First-principles data

Crystal  Space group  Case  Functional  Remark  Result
Co4SiGe3  Pm  -  rSCAN  -  average DOS within approximately ±0.2 eV of the Fermi level 0.700 states/eV per atom
TiCoSi  P-62m  (11-20) in-plane biaxial strain of -3.6%  DFT (PBEsol)  -  average DOS within approximately ±0.2 eV of the Fermi level 0.845 states/eV per atom
HfSi2CGe2  P3m1  -  DFT (PBEsol)  doubtful: the cells may differ in a second way, such as a distortion that only some of them made, so their differences needn't come from the stated change  average DOS within approximately ±0.2 eV of the Fermi level 0.398 states/eV per atom
Ga3PSb2  P3m1  -  DFT (PBE)  -  average DOS within approximately ±0.2 eV of the Fermi level 0.051 states/eV per atom
NbCo2Ru  P4/mmm  -  r2SCAN+rVV10  -  average DOS within approximately ±0.2 eV of the Fermi level 0.934 states/eV per atom; Fermi velocity averaged over the Fermi surface 3.450 10⁵ m/s
Ni3Sn2Sb2  Cm  (001) in-plane biaxial strain of +1%  DFT (PBE)  -  average DOS within approximately ±0.2 eV of the Fermi level 0.421 states/eV per atom
Ti2Sn  P63/mmc  at 5 gigapascals  revPBE  doubtful  average DOS within approximately ±0.2 eV of the Fermi level 0.489 states/eV per atom
L12 Ni3Ge  Pm-3m  -  DFT (LDA)  doubtful  average DOS within approximately ±0.2 eV of the Fermi level 0.458 states/eV per atom
NiAs-type MoN  -  -  WC  -  average DOS within approximately ±0.2 eV of the Fermi level 0.480 states/eV per atom; Fermi velocity averaged over the Fermi surface 6.791 10⁵ m/s
IrCu  Cmmm  -  DFT (PBEsol)  -  average DOS within approximately ±0.2 eV of the Fermi level 0.989 states/eV per atom; Fermi velocity averaged over the Fermi surface 4.214 10⁵ m/s
Al  -  -  DFT (PBE)  -  average DOS within approximately ±0.2 eV of the Fermi level 0.381 states/eV per atom; Fermi velocity averaged over the Fermi surface 15.05 10⁵ m/s
BaRu2P2  I4/mmm  on the lattice of BaFe2P2  DFT (r2SCAN)  -  average DOS within approximately ±0.2 eV of the Fermi level 0.385 states/eV per atom
rutile WO2  P42/mnm  -  optB88-vdW  -  average DOS within approximately ±0.2 eV of the Fermi level 0.306 states/eV per atom
Hf2Nb  P-3m1  -  DFT (PBEsol)  -  average DOS within approximately ±0.2 eV of the Fermi level 0.997 states/eV per atom
RuRh2Co3  P3m1  -  PW91  -  average DOS within approximately ±0.2 eV of the Fermi level 1.116 states/eV per atom; spin polarisation near the Fermi level -12.14 %; maximum local spin moment 1.799 μB
SnCdTe2  P-6m2  at 6 gigapascals  DFT (PBE)  -  average DOS within approximately ±0.2 eV of the Fermi level 0.446 states/eV per atom
BaCo2CN  Fmmm  (001) in-plane biaxial strain of +3%  DFT (PBE)  -  average DOS within approximately ±0.2 eV of the Fermi level 0.587 states/eV per atom; E_strain 36.29 meV/atom; average in-plane stress (σ_xx + σ_yy)/2 (tensile > 0) 10.51 GPa
ScAuZn  Cmcm  in the unit cell of ScPdZn  DFT (PBEsol)  -  average DOS within approximately ±0.2 eV of the Fermi level 0.430 states/eV per atom
Se  C2/m  at 3 gigapascals  r2SCAN+D3(BJ)  doubtful  average DOS within approximately ±0.2 eV of the Fermi level 0.106 states/eV per atom
Ni4GeSi3  Pm  -  PW91  -  average DOS within approximately ±0.2 eV of the Fermi level 0.306 states/eV per atom
gamma-MoC  -  +1% uniaxial strain parallel to [0001]  DFT (r2SCAN)  -  average DOS within approximately ±0.2 eV of the Fermi level 0.199 states/eV per atom; Fermi velocity averaged over the Fermi surface 5.647 10⁵ m/s; E_strain 2.439 meV/atom; uniaxial stress σ (positive in tension) 7.999 GPa
FePtNi4  P3m1  -1% biaxial strain in the (0001) plane  DFT (PBEsol)  -  average DOS within approximately ±0.2 eV of the Fermi level 1.365 states/eV per atom; spin polarisation near the Fermi level -72.16 %; maximum local spin moment 2.484 μB; E_strain 3.241 meV/atom; average in-plane stress (σ_xx + σ_yy)/2 (tensile > 0) -4.875 GPa
CsCu4S3  P4/mmm  -  DFT (PBE)  -  average DOS within approximately ±0.2 eV of the Fermi level 0.525 states/eV per atom
WSnSe4  P-6m2  -1.2% biaxial strain in the (0001) plane  DFT (LDA)  -  average DOS within approximately ±0.2 eV of the Fermi level 0.392 states/eV per atom; E_strain 3.149 meV/atom; average in-plane stress (σ_xx + σ_yy)/2 (tensile > 0) -1.761 GPa
TiTa2NbC4  Cmmm  +2.25% shear strain between [100] and [001]  DFT (PBE)  -  average DOS within approximately ±0.2 eV of the Fermi level 0.339 states/eV per atom
Ag2NiSn  Fm-3m  on the lattice of Cu2NiSn  DFT (PBEsol)  -  average DOS within approximately ±0.2 eV of the Fermi level 0.357 states/eV per atom; Fermi velocity averaged over the Fermi surface 8.987 10⁵ m/s; maximum local spin moment 0.000 μB
In2Cu  Fm-3m  +1.6% uniaxial deformation along [001], cell otherwise fixed  DFT (LDA)  -  average DOS within approximately ±0.2 eV of the Fermi level 0.333 states/eV per atom; Fermi velocity averaged over the Fermi surface 12.88 10⁵ m/s; E_strain 2.304 meV/atom; uniaxial stress σ (positive in tension) 2.065 GPa
MnP2GeTe6  -  two-dimensional (2D) nanosheet  DFT (PBEsol)  -  average DOS within approximately ±0.2 eV of the Fermi level 0.554 states/eV per atom; spin polarisation near the Fermi level -16.78 %; maximum local spin moment 1.230 μB
AgCu2Sn  Amm2  +1% biaxial strain in the (100) plane  DFT (r2SCAN)  -  average DOS within approximately ±0.2 eV of the Fermi level 0.246 states/eV per atom
HfWO5  Amm2  -  DFT (PBEsol)  doubtful  average DOS within approximately ±0.2 eV of the Fermi level 0.090 states/eV per atom
Sr2HfRuO6  C2/m  -  DFT (PBE)  -  average DOS within approximately ±0.2 eV of the Fermi level 0.285 states/eV per atom; spin polarisation near the Fermi level -99.35 %; maximum local spin moment 1.086 μB
Sr2RuSnO6  I4/m  (100) in-plane biaxial strain of +0.5%  BLYP  not the ground state  average DOS within approximately ±0.2 eV of the Fermi level 0.438 states/eV per atom; spin polarisation near the Fermi level -99.53 %; maximum local spin moment 1.359 μB